r²SCAN run on ZnLa2Ge3 in No. 44 finished: mean energy of a set of vacancies = 0.99 eV
G0W0 with the Bethe-Salpeter equation (from r2SCAN) run on PdBa2H4 in No. 62 finished: computed optical gap by G0W0 and the Bethe-Salpeter equation = 2.32 eV, energy of the lowest direct exciton by G0W0 and the Bethe-Salpeter equation = 2.40 eV, computed binding energy of the exciton that the optical gap counts = 0.24 eV
r²SCAN run on Co2YGe2 in No. 139, (103) surface plane finished: work function = 4.32 eV
r2SCAN+rVV10 run on Pd4GeSb in No. 62 finished: density = 10.68 g/cm³, energy above competing phases = 13 meV/atom, cohesive energy = 4.59 eV/atom, states at Fermi level = 0.31 per eV per atom